In4AgAl3 [P4/mmm] by HSE (remark: without LO-TO splitting) -> maximum zone-center phonon frequency (no LO-TO splitting) 209 cm-1
CaAgAsS4 [#82], I-4 order with 78% unlike pairs by HSE -> density 3.069 g/cm³, avg. NN distance rNN 2.307 angstrom, unit-cell edge length a 6.646 angstrom, lattice constant c 25.80 angstrom